With r2SCAN on HSE06 geometries, we obtain for the complex formed by a substitutional yttrium impurity at the aluminum site and a substitutional carbon impurity at the aluminum site (YAl–CAl) in α-alumina in R$\bar{3}$c, #167 (charge 0, spin 1/2, about C1 symmetry, nucleus: Al with 6 O at 1.78 to 2.18 Å, 3.16 Å from the atom with the most spin, mean of 2 alike) (remark: the sign means little, as η is near 1) a ²⁷Al quadrupolar coupling constant of -8.10 MHz.

With r2SCAN on HSE06 geometries, we obtain for the complex formed by a substitutional lithium impurity at the aluminum site and a substitutional hafnium impurity at the aluminum site (LiAl–HfAl) in wurtzite aluminum nitride (charge 0, spin 1/2, about C1 symmetry, nucleus: Al with 4 N at 1.87 to 1.89 Å, 1.89 Å from the atom with the most spin, the higher in isotropic coupling's size of 2 such) a ²⁷Al quadrupolar coupling constant of 3.57 MHz and an integrated spin magnetization in the atom's Voronoi volume of -0.004 electrons.